Simulation summary

[r2SCAN] amorphous In-Ga-Zn oxide (In:Ga:Zn = 2:1:3), In atom (bonded to 5 O; 3.68 Å from the defect) at interstitial H (charge -1; as a hydroxyl; nearest metals Zn at 2.5 Å, Zn at 2.5 Å, In at 2.7 Å, Ga at 2.7 Å and Zn at 3.2 Å) (remark: such values missed their lab check, which had only other elements; a learned potential made the glass; it may ionize in a larger cell; metals trap two of the electrons, and in HSE06 such forms are almost never as stable as charge +1): ¹¹⁵In quadrupolar coupling constant C_Q = -145 MHz, electric field gradient asymmetry parameter = 0.78
[transition-state theory on PBEsol with r²SCAN+rVV10's prefactor] a single In adatom on Ta(110) (remark: the same calculation in r2SCAN+rVV10 missed its lab check on barriers): k_hop per path along the easiest direction (T = 25 °C) = 8.5e+09 s⁻¹, k_hop per path along the easiest direction (T = 100 °C) = 2.5e+10 s⁻¹, k_hop per path along the easiest direction (T = 250 °C) = 8.4e+10 s⁻¹
[r²SCAN+rVV10] a rearranged form of hydroxylated tetragonal SrTiO3(001), SrO-ended, with OH that bridge two Sr and lattice OH, after replacing 0.8 OH per nm² by F, 1.21 nm² cell: ΔE_vac vs. the unmodified surface (referenced to the potential deep in the slab) = 0.28 eV
[HSE06 ΔSCF] SiO2 on the polar faces of 4H-SiC, C atom (bonded to 3 Si at 1.84 to 1.90 Å and 1 Sb at 2.14 Å; bonded to the added Sb; 1.4 Å into the 4H-SiC from the interface at the Si face (0001) of 4H-SiC) at a Si dangling bond (backed by three C) with Sb in place of the Si (charge 0; 0.3 Å into the 4H-SiC from the interface at the Si face (0001) of 4H-SiC) in a stack (remark: atoms' shifts narrowly missed their lab check; one small model of the interface): ΔEB(C 1s) relative to the mean EB inside the 4H-SiC without the defect = -0.05 eV
[DD-PBE0] a-In-Sn-O (In:Sn = 5:1) containing an H_i defect, 155-atom model no. 2, EF = E_CBM, chemical potential from ½H2 (remark: a learned potential made the glass; the activation energy is too high, to judge by measurements on In-Ga-Zn oxides): E_form,min + E_mig (long-range), charge +1 = -0.14 eV
[HSE06] α-Al2O3 (space group R-3c), Ca on Al's site next to Ge on Al's site, charge +1, spin 1/2, about C1 symmetry, nucleus: O with 4 Al at 1.87 to 2.18 Å and 1 O at 2.12 Å, with the most spin: atomic p spin population ρp (PAW sphere) = 0.420 electrons
[HISS] oxygen vacancy in amorphous In–Sc–O (In:Sc = 5:1), site-averaged, EF at the CBM, relative to ½O2 (remark: a learned potential made the glass; not checked against measurements): E^f (q = +2) = 3.68 eV
[r²SCAN on r²SCAN+rVV10 geometries] C-doped 2H-MoSe2 (P63/mmc) with 2.08% of Se sites substituted (6.7×10²⁰ cm⁻³), layered bulk, periodic dopants (q = 0), undoped r2SCAN+rVV10 cell, w/o SOC (remark: not checked against measurements; one dopant per cell can't show mixed charge states): number of free charge carriers in the host bands per impurity atom = 0.00
[ωB97M-V//ωB97X-D3(BJ)] the gas-phase dissociation S(OH)(OtBu)⁻ (rearranged) → S(OtBu)⁻ + OH (remark: not checked against measurements): fragmentation energy at 0 K = 2.74 eV
[r²SCAN+rVV10//rev-vdW-DF2] the reaction CH3NC(CH2)N* → CH2CN* + CH3N* on Al/Cu-terminated η2-CuAl(001) (axes b < c < a) (remark: not checked against measurements): surface reaction energy ΔE, each adsorbate in its own cell = 0.77 eV
[PBE0-D3(BJ)/SMD//B3LYP-D4] the aqueous cleavage of the Si-N bond of Si(OH)2F-NHSiH3 (a cluster model of silicon nitride) by F⁻ with NH4⁺, 3 further explicit waters, etchant at 1 mol/L, its parts already together, associative path (remark: this method missed its lab check): G(product complex) − G(separated reactants) at 25 °C = -22.6 kJ mol⁻¹
[HSE06 on r²SCAN geometries] Ga2O3 with an amorphous structure, O atom (bonded to 3 Ga; 3.87 Å from the defect) at interstitial H (charge -1; as a hydroxyl; nearest metals Ga at 2.4 Å, Ga at 2.4 Å, Ga at 2.6 Å, Ga at 2.6 Å and Ga at 2.6 Å) (remark: such values missed their lab check; a learned potential made the glass; metals trap two of the electrons; includes a lasting rearrangement of the glass): ¹⁷O quadrupole coupling constant (C_Q) = 6.22 MHz
[HSE06] 4H-silicon carbide, complex formed by B incorporated on the Si sublattice and Be incorporated on the Si sublattice, 4H polytype, charge 0, spin 1/2, on the hexagonal site of Si and the hexagonal site of Si, about C1 symmetry, nucleus: Si with 4 C at 1.87 to 1.90 Å, 1.87 Å from the atom with the most spin (remark: the cell is far too small for this state): Voronoi spin population of the atom = 0.001 electrons, l = 0 projected spin population in the atom's PAW sphere = -0.001 electrons, atomic p spin population ρp (PAW sphere) = -0.001 electrons, d-orbital spin population in the atom's PAW sphere = 0.004 electrons
[LAK on r²SCAN geometries] amorphous In-Ga oxide (In:Ga = 1:1), Ga atom (with a share of the trapped electrons; neighbours O at 1.90, 1.90, 2.02 and 2.18 Å; nearest metal In at 2.65 Å; 1.71 Å from the defect) at an O vacancy with one H 3.3 Å away (charge -1; as H on metal; the missing O was bonded to 1 In and 2 Ga; the metals nearest to the vacant site are In at 1.5 Å, Ga at 1.7 Å, Ga at 2.7 Å, Ga at 3.5 Å and In at 3.7 Å) (remark: such values missed their lab check; a learned potential made the glass; metals trap two of the electrons, and in HSE06 such forms are almost never as stable as charge +1): ⁷¹Ga QCC (C_Q) = 12.5 MHz, electric field gradient asymmetry parameter = 0.52
[r²SCAN + a Boltzmann size-effect model] LuCu2 (space group Imma), averaged over orientations, single crystal with fully diffuse surfaces (remark: not checked against measurements; its bulk resistivity comes from a calculation that missed its lab check): 295 K resistivity of a square nanowire, 5 nm × 5 nm cross-section = 47.2 micro-ohm cm, 295 K resistivity of a square nanowire, 10 nm × 10 nm cross-section = 33.4 micro-ohm cm, 295 K resistivity of a square nanowire, 20 nm × 20 nm cross-section = 26.5 micro-ohm cm, 295 K resistivity of a square nanowire, 50 nm × 50 nm cross-section = 22.5 micro-ohm cm
[r²SCAN+rVV10//rev-vdW-DF2] (CH3)2NNH2(ads) → N(CH3)2(ads) + NH2(ads) on F-covered Mo(110), initial F coverage 10.7 atoms nm⁻², slab cell with a surface area of 1.12 nm² (remark: the same calculation in rev-vdW-DF2 missed its lab check on clean surfaces' barriers; the layer has a lower arrangement that the search missed; the layer rearranges into a higher form than its reference, and a lower one may exist; any barrier to entering the layer is left out): ETS − E(gas-phase reactant) = -1.48 eV
[r2SCAN] hafnon (hafnium silicate), complex formed by an O-site vacancy and an O-site vacancy, in the q = +2 charge state (remark: the vacancy's electrons may be shared out unevenly): average Bader charge of 4 O atoms 4.0 Å from the defect center = -1.48 e, average Bader charge of 2 O atoms 5.4 Å from the defect center = -1.44 e
[r²SCAN+rVV10] fluorinated m-ZrO2(-111) with 18.0 F/nm², reaction Zr* + 4 F* + PEt3(g) → Zr vacancy + ZrF4(PEt3)(g) at a top Zr atom (originally bonded to 6 F; already out on the surface, 6.4 Å from its lattice site), restructured surface, 1.33 nm² supercell (remark: not checked against measurements; the surface has many rebuilt forms, and lower ones may exist; the surface is metastable, as it has a lower form): overall reaction energy, normalized per atom removed = 1.54 eV
[RPBE//rev-vdW-DF2] Ir(100) with adsorbed cyclo-CCH(O)CH2CH2CCHCH2CH2 (remark: the same calculation in rev-vdW-DF2 missed its lab check; some starts fell apart, so it may be short-lived): formation energy (gas-phase references: H2O, CH4, H2) = 9.54 eV
[RPBE] C diffusion along the Σ5 (210)[001] symmetric tilt grain boundary in fcc Au (remark: the same calculation in r2SCAN missed its lab check): Q along [001] (formation + migration) = 0.39 eV, Q along [1-20] (formation + migration) = 0.46 eV, minimum activation energy over directions, referenced to bulk diffusion = -0.11 eV, difference between grain-boundary and bulk activation energies plus segregation energy (lowest-barrier direction) = -0.70 eV
[HSE06] tungstenite (tungsten disulfide) (space group P63/mmc, No. 194), complex formed by N incorporated on the S sublattice and Ta incorporated on the W sublattice, 2H, expt. lattice constants, q = -1, Cs defect symmetry: ⟨d(N–W)⟩ over 2 W neighbors of the defect N = 2.001 Å
[HSE06] N vacancy with 2 H atoms added near the interface between Si3N4 and the polar faces of GaN, 6.0 Å deep in GaN, interface 2, N-face (000-1) GaN/Si3N4 (remark: one site in one model; this method missed its lab check): +1/-1 CTL relative to the GaN VBM = 3.17 eV
[PBE0-D3(BJ)/SMD//B3LYP-D4] aqueous cleavage of the Ge-Si bond of Ge(OH)-Si at a corner of a ten-atom cage cut from silicon and capped with H, as on a (111) face, with Si elsewhere (a cluster model of SiGe) by water, microsolvated by 3 additional waters, in pure water, direct adduct-free channel (remark: this method missed its lab check; the change with temperature is unreliable; ωB97M-V's barriers for Ge and SiGe are far above those from measured etch rates): base-10 logarithm of the per-bond Eyring rate (s⁻¹) in neat water at 80 °C = -10.2, base-10 logarithm of the per-bond Eyring rate (s⁻¹) in neat water at 160 °C = -7.5
[LAK ΔSCF on r²SCAN geometries] amorphous indium zinc oxide with an atomic In:Zn ratio of 1:5, In atom (with a share of the trapped electrons; neighbours O at 2.14, 2.17, 2.22 and 2.37 Å; nearest metal Zn at 2.55 Å; 3.0 Å from the defect) at an O vacancy holding one H (charge -1; as H on metal; the missing O was bonded to 4 Zn; nearest metals Zn at 1.9 Å, Zn at 1.9 Å, Zn at 2.0 Å, Zn at 2.5 Å and In at 3.0 Å) (remark: not checked against measurements; a learned potential made the glass; it may ionize in a larger cell; metals trap two of the electrons, and in HSE06 such forms are almost never as stable as charge +1; without the cell's charged background, about 0.2 eV higher per unit of positive charge): In 3d core-level shift (CLS) from the mean In binding energy in the pristine film = -0.60 eV
[HSE06 on r²SCAN geometries] amorphous InGaZnO_x (In/Ga/Zn molar ratio 10/1/1), O atom (bonded to 3 In and 1 Zn at 2.02 to 2.16 Å), defect-free quenched configuration #6 (remark: such values missed their lab check; a learned potential made the glass; the sign means little, as η is near 1): ¹⁷O quadrupole coupling constant (C_Q) = -1.27 MHz
[HSE06-D3(BJ)//r²SCAN+rVV10] β-Si3N4(10-10) with 4.5 NH2 and 4.5 NH per nm², etch step (*N)3Si(NH2) + HF(g) → (*N)2SiF(NH2) + *NH (HF breaking the Si-N back bond), 1.32 nm² cell (remark: not checked against measurements): ΔE_ads prior to reaction (< 0 when bound) = -0.83 eV, energy of reaction (infinitely separated reactants to product) = -0.39 eV, product energy relative to the separated reactants at the best site found = -0.63 eV
[r2SCAN] zinc-blende gallium antimonide, vacancy on the Ga sublattice, in the q = -3 charge state (remark: a lower structure may have been missed; this charge state may not be the stable one): d(vac–Sb) for the 4 Sb atoms closest to the vacancy = 2.32 Å
[harmonic transition-state theory on r²SCAN+rVV10//rev-vdW-DF2] CH3OH* → CH2OH* + H* step on rhodium(111) carrying 2.5 preadsorbed N,N'-dimethylacetamidinate (Me-amd) ligands per nm², 1.57 nm² cell, Me-amd: N,N'-dimethylacetamidinate (remark: the same calculation in rev-vdW-DF2 missed its lab check on clean surfaces' barriers; any barrier to entering the layer is left out; the slab's lower magnetic state isn't used): log10 of the reactive uptake coefficient at 300 °C, excluding site blocking by the layer = -2.2
[rev-vdW-DF2//r²SCAN+rVV10] initially clean rutile GeO2(110) with 1.9 adsorbed HBr molecules per nm², 1.07 nm² slab cell (remark: sensitive to the slab's thickness): ΔE_vac vs. the unmodified surface (referenced to the potential deep in the slab) = -0.26 eV
[PBEsol on r²SCAN geometries] single interstitial Sn atom in a-Pd80Si20, initially placed in the largest voids and relaxed, averaged over sites (remark: the same calculation in r2SCAN missed its lab check; a learned potential made the glass; single hops understate the barrier to diffusion): migration barrier of the lowest-energy single hop, relative to its starting site = 1.04 eV
[HSE06] C at an interstitial site near the interface between (0001)-oriented 4H-SiC and its Al2O3 overlayer, 0.7 Å into the amorphous Al2O3 from interface 1, the Si face, (0001), of 4H-SiC against Al2O3, bonded to 1 C + 3 Si at charge +2, bonded to 4 Si at charge -2 (remark: one site in one model; includes a wider rearrangement of the stack; the defect moves or rebonds away from this site; not converged with the cell's size; its depth differs with its charge; this method missed its lab check; includes rebonding): 1D configuration coordinate offset ΔQ, charge states +2/-2 = 19.4 amu^½ Å
[rev-vdW-DF2] reaction MoH(NH3)Cp2* → Mo(NH3)Cp2* + H* on Mo/N-terminated β-Mo2N(001) (remark: this method puts whole depositions too far uphill; an adsorbate's ring lies on the surface, and has nearly left its metal): surface reaction energy ΔE, each adsorbate in its own cell = -0.02 eV